Formula  Space group  System  Functional  Remark  Result
H2TaNbO6  R3  -  PBE  -  harmonic mean of the directional hole effective masses 1.019 m_e
Pb2TiHfO6  P4/mmm  -  PBE  -  harmonic mean of the directional hole effective masses 0.467 m_e; Hill-averaged shear modulus G_H 87.04 GPa; aggregate Young's modulus Y (VRH) 222.4 GPa; single-crystal elastic constant C11 283.9 GPa; single-crystal elastic constant C12 118.6 GPa
ordered GaP0.6As0.4  Imm2  -  PBEsol  -  harmonic mean of the directional hole effective masses 0.161 m_e; Hill-averaged shear modulus G_H 48.98 GPa; aggregate Young's modulus Y (VRH) 121.6 GPa; Hill-averaged Poisson ratio 0.241; Vickers hardness H_V from an empirical formula 7.395 GPa
lithium calcium germanate (Li2CaGeO4)  I-42m  -1% biaxial strain in the (001) plane  PBEsol  doubtful  harmonic mean of the directional hole effective masses 2.774 m_e
Sn3GeSi2N8  Pm  +1% biaxial strain in the (100) plane  LDA  doubtful  harmonic mean of the directional hole effective masses 1.615 m_e
Mg2ScNbO6  P4/mmm  -  PBEsol  doubtful  harmonic mean of the directional hole effective masses 1.762 m_e
Sn3N4  I-43d  at 15 GPa  r²SCAN  -  harmonic mean of the directional hole effective masses 0.808 m_e
AlSiGeNbO8  I-4m2  -  PBE  -  harmonic mean of the directional hole effective masses 2.250 m_e
CsLuTi2O6  Amm2  -  PBEsol  -  harmonic mean of the directional hole effective masses 1.520 m_e
CdZnSiO4  Imma  -  PBE  -  harmonic mean of the directional hole effective masses 1.037 m_e
WMoS2Se2  P-6m2  -  PBE+D3(BJ)  -  harmonic mean of the directional hole effective masses 0.752 m_e
CsAuSe  Cmcm  +2.25% biaxial strain in the (001) plane, other dimensions held  PBEsol  -  harmonic mean of the directional hole effective masses 0.791 m_e; strain-induced change in total energy 3.010 meV atom⁻¹; average in-plane stress (tensile positive) 0.586 GPa
Cs3RbPt2Cl12  P-4m2  +4.5% shear strain between [001] and [100]  PBE  doubtful  harmonic mean of the directional hole effective masses 3.644 m_e
KCaZrNbO6  F-43m  -  RPBE  doubtful  harmonic mean of the directional hole effective masses 1.435 m_e
lithium metathiogermanate (Li2GeS3)  Cc  +3.38% shear strain between [001] and [010]  PBE+D3(BJ)  doubtful  harmonic mean of the directional hole effective masses 0.825 m_e
GeZr2O6  C2  -  PBE  doubtful  harmonic mean of the directional hole effective masses 3.652 m_e
potassium tetrafluorogallate (KGaF4)  I-4m2  -  LDA  -  harmonic mean of the directional hole effective masses 3.293 m_e
NaAgIBr  R3m  -  PBEsol  -  harmonic mean of the directional hole effective masses 0.781 m_e
CdGa2GeN4  I-4  +1.5% biaxial strain in the (001) plane, other dimensions held  PBEsol  -  harmonic mean of the directional hole effective masses 0.264 m_e; strain-induced change in total energy 6.075 meV atom⁻¹; average in-plane stress (tensile positive) 5.337 GPa
ordered WSe1.25Te0.75  P3m1  -  PBE+D3(BJ)  -  harmonic mean of the directional hole effective masses 1.059 m_e
CuPt-ordered In0.5Ga0.5P  -  +1.5% biaxial strain in the (0001) plane  PBE  -  harmonic mean of the directional hole effective masses 0.158 m_e; strain-induced change in total energy 4.411 meV atom⁻¹; average in-plane stress (tensile positive) 2.028 GPa
Al6P3As2Sb  C2  +2.4% shear strain between [010] and [001]  PBE  -  harmonic mean of the directional hole effective masses 0.279 m_e
B6N5Sb  R32  -  LDA  -  harmonic mean of the directional hole effective masses 0.330 m_e
Bi2FeAlO6  R-3  -1% biaxial strain in the (0001) plane  PBEsol  doubtful  harmonic mean of the directional hole effective masses 3.447 m_e
Pb2ZrSnO6  Cm  +2.4% biaxial strain in the (001) plane  LAK  doubtful  harmonic mean of the directional hole effective masses 1.317 m_e
barium calcium tantalate (Ba3CaTa2O9)  P63/mmc  -  PBEsol  -  harmonic mean of the directional hole effective masses 2.679 m_e
ordered Hf0.25Zr0.75O2  Amm2  -  PBEsol  doubtful  harmonic mean of the directional hole effective masses 1.553 m_e
γ-HMnO2  -  at 4 GPa  r²SCAN  doubtful  harmonic mean of the directional hole effective masses 2.428 m_e
ordered Mo0.75W0.25S2  Imm2  -  GFN1-xTB (tight binding)  doubtful: it relaxed to a cell whose proportions differ from the given one's by over 8%  harmonic mean of the directional hole effective masses 0.942 m_e; Hill-averaged shear modulus G_H 27.92 GPa; aggregate Young's modulus Y (VRH) 71.80 GPa; Hill-averaged Poisson ratio 0.286
K6ZnTe4  P63mc  -  PBE  -  harmonic mean of the directional hole effective masses 0.779 m_e
SrCaTi2O6  I-42m  -4.5% biaxial strain in the (001) plane  PBE  -  harmonic mean of the directional hole effective masses 0.836 m_e; strain-induced change in total energy 49.35 meV atom⁻¹; average in-plane stress (tensile positive) -15.23 GPa
Cd2ZnTe3  I-4m2  -  AM05  -  harmonic mean of the directional hole effective masses 0.158 m_e